Calculated properties

r²SCAN run on monoclinic Ga3AlNSb3 (space group Pm) finished: calculated density = 5.496 g/cm3, mean nearest-neighbour distance = 2.302 angstrom, a-axis lattice constant = 6.611 angstrom, b-axis lattice constant = 3.964 angstrom, lattice parameter c = 7.096 angstrom, conventional unit cell angle β = 90.79 deg
MACE-MPA-0 (machine-learned potential) run on Ag4Au4Ge (space group I4/mmm) finished: formation energy from the elements = -0.01 eV/atom
r2SCAN+D3(BJ) run on monoclinic ordered Mg0.5Cd0.5Te0.25S0.75 (space group Cm) finished: ε∞ (isotropic average) = 5.017, directionally averaged long-wavelength refractive index = 2.240
HISS run on cubic AgLaYAl (space group F-43m) finished: average DOS within approximately ±0.2 eV of the Fermi level = 0.598 states/eV per atom, average electron speed at the Fermi level = 3.266 10⁵ m/s, Hill shear modulus = 30.87 GPa, isotropic Young's modulus in the Voigt–Reuss–Hill (VRH) scheme = 79.00 GPa, stiffness matrix element C11 = 88.99 GPa, stiffness matrix element C12 = 45.03 GPa
PBEsol run on SrMg2Lu (space group P4/mmm) finished: volume per atom = 29.6 A^3/atom
PBEsol run on In2Bi (space group P63/mmc) (remark: without LO-TO splitting) finished: highest phonon wavenumber at q = 0 (without LO–TO splitting) = 104 cm-1
MS-B86bl run on orthorhombic ordered SrAuAs0.75P0.25 (space group Imm2) finished: calculated energy gap = 0.33 eV
rVV10 run on TiMoReS6 (space group Cm), at 4.5 GPa finished: average DOS within approximately ±0.2 eV of the Fermi level = 0.207 states/eV per atom